crystal  system  theory  remark  result
reaction SiH4* + F* → SiH3* + HF* on the Mo(111) surface  -  optB88-vdW//rev-vdW-DF2  the same calculation in rev-vdW-DF2 missed its lab check; the barrier may be far too high, as the path may not begin at the reactant's lowest pose; probably too high; only an estimate, as no saddle converged  activation barrier from the separately adsorbed reactants 0.63 eV
originally bare AlN(10-10) in which 1.1 N per nm² were replaced by 3 F apiece  removal of one surface atom as AlF3(g), 0.93 nm² supercell  rev-vdW-DF2//r2SCAN+rVV10  not checked against measurements; an upper bound  removal energy (at the easiest site found, with any ligands taken from the surface) 7.66 eV